Simulation summary

crystal & symmetry & case & method & indium-115 quadrupole coupling constant eQV_zz/h [MHz] & spin density integrated over the atom's Voronoi cell [electrons] \\
\hline
indium gallium zinc oxide (InGaZnO₄) & P2/m, No. 10 & pair made of a zinc antisite on the gallium site and a zinc antisite on the gallium site, Ga and Zn ordered in rows, charge +1, spin 3/2, about Cs symmetry, nucleus: In with 6 O at 2.16 to 2.23 Å, 3.14 Å from the atom with the most spin & DD-PBE0 on HSE06 geometries & 188 & -0.003 \\
bixbyite In2O3 & Ia-3 & Mg on In's site next to a vacancy of O, charge +2, spin 1/2, on the In site with 6 O at a mean 2.19 Å, about C1 symmetry, nucleus: In with 6 O at 2.17 to 2.19 Å, 3.68 Å from the atom with the most spin & r2SCAN on HSE06 geometries & 141 & -0.003 \\